DFT results

amorphous Si3N4 with 4.3 NH2 and 4.3 NH per nm², reaction N-H* + Ru(dmpd)2 → N-Ru(dmpd)* + Hdmpd (Ru(dmpd)2 = bis(2,4-dimethylpentadienyl)ruthenium), 1.16 nm² cell by r²SCAN+rVV10 (remark: its edge-sharing tetrahedra may be unusually reactive; one patch of a glass that a learned potential made; the slab has a lower form) => Ru–N bond length of the newly formed bond in the product 1.92 angstrom